Relaxed structures from a DFT study of TaCl5 adsorbed on bare rutile TiO2(110)

They can include metastable forms and reference structures, such as a clean host or a free molecule. Learned potentials proposed many of the starting structures, and made any amorphous part.

A slab (Cl5H12O78TaTi36), relaxed in r2SCAN+rVV10 with the first 54 atoms held:
132
Lattice="10.9719 0 0 3.3121 10.4601 0 0 0 31" pbc="T T F"
H 0.693 0.504 5
H 3.074 2.247 5
H 5.455 3.991 5
H 7.835 5.734 5
H 10.216 7.477 5
H 12.597 9.221 5
H 6.201 1.511 5.433
O 2.484 1.582 5.391
O 4.865 3.325 5.391
H 8.581 3.255 5.433
H 10.962 4.998 5.433
O 7.245 5.068 5.391
H 2.371 6.741 5.433
O 9.626 6.812 5.391
H 4.751 8.485 5.433
O 12.007 8.555 5.391
H 7.132 10.228 5.433
O 3.415 10.299 5.391
O 6.676 0.872 6.001
O 9.057 2.615 6.001
O 11.438 4.358 6.001
O 2.846 6.102 6.001
O 5.227 7.845 6.001
O 7.608 9.588 6.001
Ti 0 0 7.27
Ti 5.486 0 7.27
O 9.032 0.152 7.27
O 4.321 1.591 7.27
Ti 2.381 1.743 7.27
Ti 7.867 1.743 7.27
O 11.413 1.895 7.27
O 6.701 3.335 7.27
Ti 4.761 3.487 7.27
Ti 10.247 3.487 7.27
O 2.821 3.639 7.27
O 9.082 5.078 7.27
Ti 1.656 5.23 7.27
Ti 7.142 5.23 7.27
O 5.202 5.382 7.27
O 11.463 6.821 7.27
Ti 4.037 6.973 7.27
Ti 9.523 6.973 7.27
O 7.583 7.125 7.27
O 2.871 8.565 7.27
Ti 6.417 8.717 7.27
Ti 11.903 8.717 7.27
O 9.963 8.869 7.27
O 5.252 10.308 7.27
O 6.676 0.872 8.538
O 9.057 2.615 8.538
O 11.438 4.358 8.538
O 2.846 6.102 8.538
O 5.227 7.845 8.538
O 7.608 9.588 8.538
O 2.399 1.73 9.305
O 4.785 3.477 9.306
O 7.165 5.221 9.313
O 9.54 6.96 9.313
O 11.919 8.702 9.306
O 3.333 10.449 9.305
O 8.643 0.693 10.549
Ti 1.227 0.837 10.469
Ti 3.61 2.582 10.46
O 2.432 4.179 10.55
Ti 5.994 4.329 10.471
Ti 8.369 6.068 10.487
Ti 10.744 7.807 10.473
Ti 13.128 9.553 10.46
O 4.739 1.03 10.56
O 11.024 2.435 10.551
O 7.12 2.774 10.565
O 9.501 4.516 10.566
O 4.814 5.923 10.555
O 11.88 6.259 10.565
O 7.193 7.667 10.556
O 3.29 8.004 10.56
O 9.574 9.409 10.555
O 5.67 9.747 10.561
Ti 6.705 0.842 10.685
Ti 9.086 2.584 10.686
Ti 11.467 4.327 10.685
Ti 2.875 6.071 10.685
Ti 5.256 7.815 10.686
Ti 7.636 9.558 10.686
O 2.394 1.737 11.843
O 4.77 3.476 11.836
O 11.922 8.714 11.837
O 3.326 10.453 11.843
O 7.157 5.223 11.858
O 9.536 6.966 11.86
O 6.695 0.854 12.527
O 9.08 2.596 12.529
O 11.457 4.337 12.529
O 2.865 6.085 12.527
O 5.245 7.833 12.529
O 7.623 9.573 12.529
Ti 2.396 1.732 13.638
Ti 4.774 3.474 13.628
Ti 11.922 8.708 13.629
Ti 3.329 10.449 13.638
Ti 7.154 5.216 13.664
Ti 9.542 6.965 13.666
O 6.68 3.351 13.933
O 5.234 5.325 13.94
O 11.463 6.854 13.935
O 10.018 8.827 13.942
O 9.082 0.101 13.966
O 4.305 1.617 13.957
Ti 7.884 1.73 14.011
O 11.459 1.843 13.971
Ti 10.265 3.474 14.011
O 2.864 3.584 13.966
O 9.069 5.104 13.963
Ti 1.675 5.218 14.012
Ti 4.051 6.963 14.011
O 7.628 7.073 13.97
O 2.862 8.595 13.958
Ti 6.434 8.706 14.012
O 5.239 10.336 13.963
Ti 8.815 10.451 14.012
O 6.691 0.861 15.078
O 9.067 2.608 15.075
O 11.45 4.355 15.076
O 2.861 6.091 15.078
O 5.244 7.828 15.076
O 7.629 9.573 15.076
Cl 6.747 4.914 16.722
Cl 9.91 7.229 16.715
Cl 9.691 4.216 17.889
Ta 8.33 6.071 17.896
Cl 6.974 7.927 17.901
Cl 8.33 6.062 20.162
